DFT results

compound  symmetry  case  functional  remark  result
HfO$_2$  Pca2$_1$  W$_\text{Hf}$, total magnetization (μB): 1 for q = +1, 2 for q = 0  DD-r2SCAN  such values missed their lab check  lattice relaxation energy in charge state +1, starting from the relaxed structure of charge state 0 0.98 eV; Huang–Rhys factor S for relaxation in charge state +1 from the geometry of charge state 0 18; ħω_eff, charge state q = +1, along the +1/0 configuration coordinate 46 meV; lattice relaxation energy in charge state 0, starting from the relaxed structure of charge state +1 1.00 eV; Huang–Rhys factor S for relaxation in charge state 0 from the geometry of charge state +1 19; ħω_eff, charge state q = 0, along the +1/0 configuration coordinate 45 meV
cubic CdTe  -  C$_\text{Cd}$  DD-RSH-CAM  -  minimum C–Te interatomic distance in charge state +2 2.26 angstrom; off-center distance of the C dopant, charge state +2 0.03 angstrom; minimum C–Te interatomic distance in charge state +1 2.31 angstrom; off-center distance of the C dopant, charge state +1 0.03 angstrom; minimum C–Te interatomic distance in charge state 0 2.39 angstrom; off-center distance of the C dopant, charge state 0 0.06 angstrom
third TS in the Si-O bond-breaking reaction between HF$_2$⁻(aq) and the SiO$_2$ model cluster SiF$_3$-OSiH$_3$  -  no further explicit waters, etchant at 1 mol/L, associative path; at this point: Si-O breaks  ωB97M-V/SMD//B3LYP-D4  -  Si(central)–O(leaving) Wiberg index 0.03; intrinsic atomic orbital partial charge on the central silicon atom 2.09 e; IAO charge on the leaving O -0.90 e
amorphous In-Ga-Zn oxide (In:Ga:Zn = 2:3:1)  -  O atom (neighbours Ga at 1.86 Å (which has 4 O), Ga at 2.09 Å (6 O), In at 2.22 Å (5 O), In at 2.33 Å (5 O); 3.44 Å from the defect) at an O vacancy holding one H (charge -1; as H on metal; the missing O was bonded to 2 In and 2 Ga; nearest metals Ga at 1.8 Å, In at 2.4 Å, Ga at 2.5 Å, In at 3.1 Å and In at 3.3 Å)  HSE06 on r2SCAN geometries  such values missed their lab check; a learned potential made the glass; it may ionize in a larger cell; metals trap two of the electrons, and in HSE06 such forms are almost never as stable as charge +1  nuclear quadrupole coupling constant C_Q of ¹⁷O -3.07 MHz; electric-field-gradient (EFG) asymmetry η 0.74